Calculated properties

[r2SCAN] V2Se3SN6Cl4 [P1] (remark: doubtful: it includes the strain energy of another functional's geometry): mixing enthalpy with respect to P-1 VS2N3Cl2 and P-1 VSe2N3Cl2 = -7.681 meV/atom